Compound & System & Theory & Remark & Reaction energy E$_r$ for occupying the vacant O site from ½N$_2$ (charge state going from 0 to -1, electron chemical potential at the CBM, negative if downhill) [eV] & Reaction energy E$_r$ for occupying the vacant O site from ½N$_2$ (charge state going from +2 to -1, electron chemical potential at the CBM, negative if downhill) [eV] \\
\hline
N_O defect in amorphous InGaZnO$_4$ with a low mass density of 5.24 g cm⁻³ & O site with Ga–O = 1.82 Å, Zn–O = 1.90 Å and In–O = 2.11 Å before defect formation & HSE06 (relaxed in HSE06) & a learned potential made the glass; not checked against measurements, and a related check on crystals missed; one site in one model; includes a lasting rearrangement of the glass & 0.24 & -0.79 \\